[r2SCAN+rVV10] Ag2SiO3 (silver metasilicate) (P212121), (011) facet: χ (semilocal DFT) = 4.43 eV, ionisation potential from a semi-local functional = 5.41 eV
[r2SCAN meta-GGA] defect chalcopyrite Al2HgSe4, (100) facet: χ (semilocal DFT) = 4.94 eV, ionisation potential from a semi-local functional = 6.89 eV
[r2SCAN+rVV10] AuYS2 (P63/mmc), (0001) facet: χ (semilocal DFT) = 3.91 eV, ionisation potential from a semi-local functional = 5.78 eV
[r2SCAN+rVV10] Na5KP2 (Immm), (010) facet: χ (semilocal DFT) = 2.34 eV, ionisation potential from a semi-local functional = 2.61 eV
[r2SCAN+rVV10] CdI2-type germanium diiodide, (0001) facet: χ (semilocal DFT) = 3.56 eV, ionisation potential from a semi-local functional = 5.67 eV
[r2SCAN+rVV10] AlGaS3 (C2/m), (20-1) facet: χ (semilocal DFT) = 4.71 eV, ionisation potential from a semi-local functional = 6.76 eV
[r2SCAN+rVV10] AgAlP2S6 (C2), (001) surface: χ (semilocal DFT) = 3.84 eV, ionisation potential from a semi-local functional = 5.93 eV
[r2SCAN+rVV10] LiSbO2 (C2/c), (010) surface: χ (semilocal DFT) = 3.04 eV, ionisation potential from a semi-local functional = 5.22 eV
[r2SCAN+rVV10] α-germanium telluride (R3m), (01-15) facet: χ (semilocal DFT) = 4.10 eV, ionisation potential from a semi-local functional = 4.65 eV [measured: GeTe (R3m): electron affinity = 4.2 eV (2e+20 carriers per cm³, from Al-Al2O3-GeTe junction, tunnelling)]
[r2SCAN+rVV10] LaPb2O3I (P21/m), (001) facet: χ (semilocal DFT) = 1.92 eV, ionisation potential from a semi-local functional = 4.28 eV
[r2SCAN+rVV10] GaOBr (gallium oxybromide) (Pca21), (010) facet: χ (semilocal DFT) = 4.68 eV, ionisation potential from a semi-local functional = 7.16 eV
[r2SCAN+rVV10] chalcopyrite silver aluminum selenide (I-42d), (101) facet: χ (semilocal DFT) = 4.15 eV, ionisation potential from a semi-local functional = 5.93 eV